According to rev-vdW-DF2, CH3NCCH* → CH2NCCH* + H* on Ru(10-11) has a C–H distance in the transition state, breaking bond of 1.53 Å, an abs(ν_imag) at the TS, rigid slab of 914 cm^-1, a Bader charge on the adsorbate in the transition state (net) of -0.82 e and a ZPE(TS) − ZPE(reactant state) of -0.15 eV.